Simulation summary

At the PET-MAD-S 1.6 (machine-learned potential) level, NbSbP2O10 in #99 ((001)-plane biaxial strain: +1.6%, cell clamped out of plane) shows a strain energy of 7.193 meV atom⁻¹ and a half-trace of the in-plane stress tensor (compression negative) of 6.002 GPa. At the DFT-LDA level, InGa3PSb3 in #160 shows a mean atomic volume of 26.9 A^3/atom. According to DFT (PBEsol), Cu2GaZn3 in P-4m2 has a c33 of 116.5 GPa, a c44 of 27.33 GPa, a Drude plasma energy ħω_p averaged over directions of 8.975 eV, an in-plane Drude plasma frequency of 9.064 eV, an intraband plasma energy for polarisation parallel to the c axis of 8.793 eV and an orientationally averaged ρλ figure of merit of 7.347 10⁻¹⁶ Ω m². At the DFT (PBEsol) level, ordered Mg0.25Zn0.75O in #156 (under uniaxial strain of +2.25% in the [0001] direction) shows a mean atomic volume of 11.9 A^3/atom.